First-principles data

## TiMo$_{3}$Se$_{3}$Te$_{5}$ (space group #1), neutral $\mathrm{Ti_{Mo}}$ defect (next to 1 Se and 5 Te), pure-element reservoirs, 24-atom supercell
PET-OMAD-S (machine-learned potential) results
remark: doubtful: it includes the strain energy of another functional's geometry
defect formation energy: -0.99 eV

## CrIr$_{3}$ (space group #59), neutral $\mathrm{V_{Ir}}$ defect (site 1 of 2), Cr-rich environment, 32 atoms per supercell
DFT (r2SCAN) results
defect formation energy: 1.06 eV

## CsSc$_{2}$F$_{7}$ (space group #65), neutral $\mathrm{V_{F}}$ defect (site 2 of 3), pure-element reservoirs, 30-atom supercell
WC results
remark: doubtful: it includes the strain energy of another functional's geometry
defect formation energy: 6.77 eV

## full-Heusler HfCo$_{2}$Ga, neutral $\mathrm{Co_{Ga}}$ defect, pure-element reservoirs, 32-atom supercell
DFT (PBEsol) results
defect formation energy: 1.95 eV

## CdHg$_{3}$Se$_{3}$Te (space group #160), neutral $\mathrm{V_{Se}}$ defect, pure-element reservoirs, 32-atom supercell
DFT (PBEsol) results
defect formation energy: 1.53 eV

## Fe$_{4}$Co$_{4}$Ni$_{5}$ (space group #87), neutral $\mathrm{V_{Fe}}$ defect, pure-element reservoirs, 26-atom supercell
DFT (r2SCAN) results
defect formation energy: 1.90 eV

## Zr$_{2}$Cu$_{2}$Si$_{2}$AsP (space group #99), neutral $\mathrm{Cu_{i}}$ defect, pure-element reservoirs, 32-atom supercell
r²SCAN-L results
remark: doubtful: it includes the strain energy of another functional's geometry
defect formation energy: 1.47 eV

## MnCu4ZnAl2 (space group P4/mmm), neutral Mn-on-Al antisite (next to 8 Cu and 4 Zn), 32-atom cell, from the pure elements
DFT (r2SCAN) results
remark: doubtful: it includes the strain energy of another functional's geometry
defect formation energy: 0.78 eV

## CoNi (space group #59), neutral $\mathrm{V_{Co}}$ defect (next to 5 Co and 7 Ni), Ni-rich environment, 24 atoms per supercell
DFT (r2SCAN) results
defect formation energy: 1.79 eV

## NaBiTi2O6 (space group P4mm), neutral Bi interstitial, 30-atom cell, from the pure elements
DFT (PBEsol) results
defect formation energy: 4.70 eV

## Sr$_{4}$RuFeO$_{8}$ (space group #65), neutral $\mathrm{Sr_{i}}$ defect, pure-element reservoirs, 28-atom supercell
DFT (PBEsol) results
remark: doubtful
defect formation energy: 1.73 eV

## Ba$_{4}$CaInAl$_{5}$ (space group #187), neutral $\mathrm{V_{Ba}}$ defect (14-fold site), pure-element reservoirs, 44-atom supercell
PBEsol+D3(BJ) results
remark: doubtful: it includes the strain energy of another functional's geometry
defect formation energy: 2.39 eV

## ZrTi2V3C6 (space group P-1), neutral C vacancy (next to 2 Ti, 3 V and 1 Zr), 24-atom cell, from the pure elements
DFT (r2SCAN) results
defect formation energy: 0.41 eV

## CsCd$_{4}$P$_{3}$ (space group #123), neutral $\mathrm{V_{P}}$ defect (4-fold site), pure-element reservoirs, 32-atom supercell
PET-OMat-S (machine-learned potential) results
defect formation energy: 1.06 eV

## cotunnite-type CaF$_{2}$, neutral $\mathrm{V_{F}}$ defect (4-fold site), Ca-rich environment, 24 atoms per supercell
DFT (r2SCAN) results
defect formation energy: 0.77 eV

## NaAlP$_{2}$S$_{6}$ (space group #43), neutral $\mathrm{Li_{i}}$ defect, pure-element reservoirs, 40-atom supercell
hybrid DFT (HSE06) results
remark: doubtful: it includes the strain energy of another functional's geometry
defect formation energy: -0.02 eV

## CrAl$_{7}$ (space group #225), neutral $\mathrm{Al_{Cr}}$ defect, Al-rich environment, 32 atoms per supercell
revTPSS results
remark: doubtful: it includes the strain energy of another functional's geometry
defect formation energy: -0.10 eV

## Y$_{3}$Sc$_{2}$GaN$_{6}$ (space group #8), neutral $\mathrm{Sc_{Y}}$ defect (site 2 of 3), pure-element reservoirs, 36-atom supercell
DFT (PBEsol) results
defect formation energy: -0.26 eV

## Sc3AlN2 (space group P63/mmc), neutral N vacancy, 48-atom cell, from the pure elements
PET-OMat-S (machine-learned potential) results
defect formation energy: 4.57 eV

## La$_{6}$As$_{2}$P$_{3}$Se (space group #2), neutral $\mathrm{H_{i}}$ defect, pure-element reservoirs, 36-atom supercell
hybrid DFT (HSE06) results
remark: doubtful: it includes the strain energy of another functional's geometry
defect formation energy: 0.26 eV

## TaMo$_{4}$Si$_{3}$ (space group #15), neutral $\mathrm{V_{Si}}$ defect (next to 8 Mo and 2 Si), pure-element reservoirs, 32-atom supercell
PET-OMat-S (machine-learned potential) results
defect formation energy: 2.48 eV

## Ga2TeSe (space group P-1), neutral Ga vacancy (site 2 of 4), 32-atom cell, from the pure elements
r²SCAN+D3(BJ) results
remark: doubtful: it includes the strain energy of another functional's geometry
defect formation energy: 2.08 eV

## Pb$_{2}$CdSnS$_{4}$ (space group #25), neutral $\mathrm{V_{S}}$ defect (site 2 of 4), pure-element reservoirs, 32-atom supercell
mBEEF results
remark: doubtful: it includes the strain energy of another functional's geometry
defect formation energy: 2.31 eV

## Cs2CaH4 (space group I4/mmm), neutral Ca interstitial, 35-atom cell, from the pure elements
r²SCAN+D3(BJ)-ATM results
remark: doubtful: it includes the strain energy of another functional's geometry
defect formation energy: 2.64 eV

## W$_{3}$MoSe$_{3}$Te$_{5}$ (space group #8), neutral $\mathrm{V_{Se}}$ defect (site 2 of 3), pure-element reservoirs, 24-atom supercell
optB88-vdW results
remark: doubtful: it includes the strain energy of another functional's geometry
defect formation energy: 3.02 eV

## RbGeO6I (space group P312), neutral O vacancy, 27-atom cell, from the pure elements
DFT (PBEsol) results
defect formation energy: 1.45 eV

## ScGe$_{3}$ (space group #63), neutral $\mathrm{V_{Ge}}$ defect (site 2 of 3), Ge-rich environment, 32 atoms per supercell
hybrid DFT (HSE06) results
remark: doubtful: it includes the strain energy of another functional's geometry
defect formation energy: 1.41 eV

## Ba$_{3}$Cr$_{2}$S$_{6}$ (space group #167), neutral $\mathrm{Ba_{i}}$ defect, pure-element reservoirs, 44-atom supercell
r²SCAN+rVV10 results
remark: not the ground state; doubtful: it includes the strain energy of another functional's geometry
defect formation energy: -0.23 eV

## Pd$_{4}$Ag (space group #166), neutral $\mathrm{V_{Pd}}$ defect (next to 3 Ag and 9 Pd), Pd-rich environment, 35 atoms per supercell
DFT (r2SCAN) results
defect formation energy: 1.30 eV

## RhPd$_{2}$Cu$_{5}$ (space group #139), neutral $\mathrm{Rh_{Pd}}$ defect, pure-element reservoirs, 32-atom supercell
optB88-vdW results
remark: doubtful: it includes the strain energy of another functional's geometry
defect formation energy: 0.54 eV

## TiMo2GaC2 (space group P63/mmc), neutral Ga-on-C antisite, 48-atom cell, from the pure elements
DFT (PBEsol) results
defect formation energy: 4.29 eV

## Sn$_{3}$Si$_{3}$N$_{8}$ (space group #5), neutral $\mathrm{V_{N}}$ defect (site 3 of 4), pure-element reservoirs, 28-atom supercell
DFT (r2SCAN) results
defect formation energy: 3.21 eV